Simulation summary

We ran optB88-vdW//rev-vdW-DF2 on the reaction Si2H6* → 2 SiH3* on Co/Si-terminated CoSi(100) precovered with 1.9 (Cp) per nm² (simulation cell of 1.56 nm² in the surface plane) (remark: the same calculation in rev-vdW-DF2 missed its lab check on clean surfaces' barriers) and found that its E_TS − E(separately adsorbed products) is 0.80 eV and its E_TS relative to the gas-phase reactant is -1.59 eV.

We ran r²SCAN+rVV10//rev-vdW-DF2 on N₂O* dissociation to NO* + N* on Cl/Mo(110) with 8.9 Cl atoms/nm² (simulation cell of 1.12 nm² in the surface plane) (remark: the same calculation in rev-vdW-DF2 missed its lab check on clean surfaces' barriers; the layer rearranges into a higher form than its reference, and a lower one may exist) and found that its E_TS − E(separately adsorbed products) is 2.23 eV and its E_TS relative to the gas-phase reactant is -0.68 eV.

When the dissociation of adsorbed SiHCl₃ into adsorbed SiHCl₂ and Cl on CO-precovered Ni/Si-terminated NiSi(111) (8.6 CO/nm²) (simulation cell of 1.16 nm² in the surface plane) is calculated with rev-vdW-DF2 (remark: this method missed its lab check on clean surfaces' barriers; the surface itself rearranges; the layer rearranges into a higher form than its reference, and a lower one may exist; the barrier may be too high, as the path starts above the reactants' lowest state; further bonds break past the saddle), the E_TS − E(separately adsorbed products) is 2.50 eV.

When the formation of 2 H* from H₂* on the Si-terminated (112) facet of tetragonal WSi₂ initially covered by 9.6 H adatoms per nm² (simulation cell of 1.24 nm² in the surface plane) is calculated with optB88-vdW//rev-vdW-DF2 (remark: the same calculation in rev-vdW-DF2 missed its lab check on clean surfaces' barriers; the layer rearranges into a higher form than its reference, and a lower one may exist), the E_TS − E(separately adsorbed products) is 1.29 eV.

We ran optB88-vdW//rev-vdW-DF2 on the fragmentation of surface-bound Si₃H₈ into SiH₃SiH₂ and SiH₃ adsorbates on Si-terminated NbSi₂(10-12) after preadsorption of 5.2 × 10¹⁴ I atoms/cm² (simulation cell of 1.53 nm² in the surface plane) (remark: the same calculation in rev-vdW-DF2 missed its lab check on clean surfaces' barriers; the layer rearranges into a higher form than its reference, and a lower one may exist; an adsorbed state may be short-lived; DFT didn't follow the whole path) and found that its E_TS − E(separately adsorbed products) is 2.00 eV.

When the reaction SiH2Cl2* → SiH2Cl* + Cl* on Ni-terminated δ-Ni2Si(100) (axes b < a < c) precovered with 5.7 Cl per nm² (1.05 nm² cell) is calculated with r²SCAN+rVV10//rev-vdW-DF2 (remark: the same calculation in rev-vdW-DF2 missed its lab check on clean surfaces' barriers; the barrier may be too high, as the path starts above the reactants' lowest state), the E_TS − E(separately adsorbed products) is 1.08 eV, the E_TS relative to the gas-phase reactant is -0.78 eV and the change in apparent activation energy relative to the clean surface, both measured from the gas phase is 0.72 eV.